Compound & Space group & System & Functional & Mean density of states in a window of roughly ±0.4 eV centred on E$_F$ [states/eV per atom] \\
\hline
AuSbTe2 & Cmmm & Bi substituting for Te, 1 in 16 & PBEsol & 0.478 \\